Computed values

compound  case  theory  remark  result
α-cristobalite SiO2(101) with 4.9 single silanols per nm²  C atom (in C2H7NOSb; bonded to 3 H and N; C-N 1.47 Å) of the adsorbed product of the step O-Sb(NMe2)2* + H2O → O-Sb(NMe2)(OH)* + HNMe2 (earlier: Sb(NMe2)3 binds at O-H and loses NMe2 as HNMe2), coverage 0.61 per nm²  PBEsol ΔSCF on r2SCAN+rVV10 geometries  not checked against measurements; the product may have lower forms; less sure, as electrons probably drifted into a level that the hole pulls down  core-level C 1s binding-energy shift (relative to C bonded to 3 H and N in gaseous Sb(NMe2)3) 1.00 eV
pristine Cu(111)  C atom (bonded to H and 2 C; one of 5 alike) of intact adsorbed SiPh(OMe)3, 0.67 nm⁻² coverage  r2SCAN ΔSCF on r2SCAN+rVV10 geometries  not checked against measurements  core-level C 1s binding-energy shift (relative to C bonded to H and 2 C in gaseous SiPh(OMe)3, a mean over 5 such atoms, after adding the adsorbate-free surface's work function) -0.94 eV; initial-state part of the C 1s shift (relative to C bonded to H and 2 C in gaseous SiPh(OMe)3, a mean over 5 such atoms, after adding the adsorbate-free surface's work function) 1.88 eV; final-state (screening) part of the C 1s shift (relative to C bonded to H and 2 C in gaseous SiPh(OMe)3, a mean over 5 such atoms, after adding the adsorbate-free surface's work function) -2.82 eV
clean Si(111) 2×2, adatom/rest-atom reconstructed  C atom (in C2H6Ga; bonded to 3 H and Ga; one of 2 alike) of reacted GaMe3 (split into C2H6Ga (on Si) and CH3 (on Si)), 0.65 nm⁻² coverage  r2SCAN ΔSCF on r2SCAN+rVV10 geometries  not checked against measurements; the real surface's full reconstruction is left out; other products may be lower  core-level C 1s binding-energy shift (relative to C bonded to 3 H and Ga in gaseous GaMe3) -0.88 eV; initial-state part of the C 1s shift (relative to C bonded to 3 H and Ga in gaseous GaMe3) 0.85 eV; final-state (screening) part of the C 1s shift (relative to C bonded to 3 H and Ga in gaseous GaMe3) -1.73 eV
cubic diamond (carbon)  substitutional Rh dopant, charge +1, atom: C with 4 C at 1.50 to 1.56 Å and 1 Rh at 2.57 Å, 2.6 Å from the defect  HSE06 ΔSCF on r2SCAN geometries  such values missed their lab check; one k-point can split like atoms by about 0.3 eV  core-level C 1s binding-energy shift (relative to the perfect crystal) 0.86 eV
hydroxylated (0001) slab of wurtzite ZnO (bridging OH: 5.6 nm⁻²)  C atom (in C4H12GaN2; bonded to 3 H and N; C-N 1.47 Å; one of 2 alike) of the adsorbed product of the step O-H* + Ga(NMe2)3 → O-Ga(NMe2)2* + HNMe2, 0.92 nm⁻² coverage  r2SCAN ΔSCF on r2SCAN+rVV10 geometries  not checked against measurements; the slab has an unscreened polarization field; the product may have lower forms  core-level C 1s binding-energy shift (relative to C bonded to 3 H and N in gaseous Ga(NMe2)3) -2.26 eV; initial-state part of the C 1s shift (relative to C bonded to 3 H and N in gaseous Ga(NMe2)3) -0.95 eV; final-state (screening) part of the C 1s shift (relative to C bonded to 3 H and N in gaseous Ga(NMe2)3) -1.31 eV
hydroxylated m-HfO₂(-111) slab with 2.3 singly coordinated and 2.3 bridge-bonded OH groups per nm² of surface  C atom (in C6H15O3Ti; bonded to 3 H and C; one of 4 alike) of the adsorbed product of the step O-Ti(OiPr)3* + H2O → O-Ti(OH)(OiPr)2* + iPrOH (earlier: Ti(OiPr)4 binds at O-H and loses OiPr as iPrOH), 0.76 nm⁻² coverage  r2SCAN ΔSCF on r2SCAN+rVV10 geometries  not checked against measurements; the product may have lower forms  core-level C 1s binding-energy shift (relative to C bonded to 3 H and C in gaseous Ti(OiPr)4) -0.38 eV; initial-state part of the C 1s shift (relative to C bonded to 3 H and C in gaseous Ti(OiPr)4) 0.49 eV; final-state (screening) part of the C 1s shift (relative to C bonded to 3 H and C in gaseous Ti(OiPr)4) -0.87 eV
H/Ru(0001) (1 ML, fcc hollow)  C atom (bonded to 3 H and N; one of 6 alike) of intact adsorbed Al(NMe2)3, 0.99 nm⁻² coverage  PBEsol ΔSCF on r2SCAN+rVV10 geometries  not checked against measurements; a bond of the surface opens  core-level C 1s binding-energy shift (relative to C bonded to 3 H and N in gaseous Al(NMe2)3, after adding the adsorbate-free surface's work function) -1.06 eV
fluorinated bixbyite Y2O3(111), with 3.1 bridging F per nm²  C atom (in C2H5S; bonded to 3 H and C) of reacted EtSH (split into C2H5S (on Y) and H (on O)), coverage 0.52 per nm²  PBEsol ΔSCF on r2SCAN+rVV10 geometries  not checked against measurements; other products may be lower  core-level C 1s binding-energy shift (relative to C bonded to 3 H and C in gaseous EtSH) -1.35 eV
clean (0001) surface of β-Si₃N₄  C atom (in C12H9Co2O6; bonded to O and Co, and to N of the surface; one of 2 alike) of reacted dicobalt hexacarbonyl tert-butylacetylene (split into C12H9Co2O6 (on N and Si) and H (on N)), 0.67 nm⁻² coverage  r2SCAN ΔSCF on r2SCAN+rVV10 geometries  not checked against measurements; the surface is metastable, as it has a lower form; other products may be lower; less sure, as electrons probably drifted into a level that the hole pulls down  core-level C 1s binding-energy shift (relative to C bonded to O and Co in gaseous CCTBA, a mean over 6 such atoms) -0.97 eV; final-state (screening) part of the C 1s shift (relative to C bonded to O and Co in gaseous CCTBA, a mean over 6 such atoms) -1.92 eV
clean surface of Al₂O₃ in the amorphous phase  C atom (in CH3; bonded to 3 H, and to Al of the surface) of reacted InMe3 (split into C2H6In (on O) and CH3 (on Al)), 0.90 nm⁻² coverage  HSE06 ΔSCF on r2SCAN+rVV10 geometries  not checked against measurements; one small patch, and a learned potential made the glass; other products may be lower  core-level C 1s binding-energy shift (relative to C bonded to 3 H and In in gaseous InMe3) -0.31 eV
buckled-dimer Si₀.₅Ge₀.₅(100)p(2×2) surface without adsorbates  C atom (in C8H13Pt; bonded to H and 2 C, and to Si of the surface) of reacted Pt(MeCp)Me3 (split into C8H13Pt (on Ge and Si) and CH3 (on Si)), 0.82 nm⁻² coverage  HSE06 ΔSCF on r2SCAN+rVV10 geometries  not checked against measurements; one random arrangement of the alloy; other products may be lower  core-level C 1s binding-energy shift (relative to C bonded to H, 2 C and Pt in gaseous Pt(MeCp)Me3, a mean over 2 such atoms) -0.86 eV
bare MgO(100)  C atom (in C4F5; bonded to 2 F and C) of reacted hexafluorobutadiene (split into C4F5 (on Mg and O) and F (on Mg)), coverage 0.71 per nm²  HSE06 ΔSCF on r2SCAN+rVV10 geometries  not checked against measurements; other products may be lower; less sure, as electrons probably drifted into a level that the hole pulls down  core-level C 1s binding-energy shift (relative to C bonded to 2 F and C in gaseous C4F6) -1.67 eV